DFT results

| Crystal | Symmetry | Case | Method | Remark | E$_{surf}$ [J m⁻²] |
|---|---|---|---|---|---|
| Pd$_2$B$_2$O | I4/mmm | (100)-oriented surface | DFT (PBE) | - | 1.09 |
| BeWN$_2$ | P6$_3$mc | (10$\bar{1}$2)-oriented surface | r2SCAN meta-GGA | may be polar | 2.96 |
| BaNH | Pnma | (011)-oriented surface | r²SCAN+rVV10 | - | 0.63 |
| L12 TaCo$_3$ | - | (111)-oriented surface, spin polarization neglected | DFT (PBE) | - | 2.75 |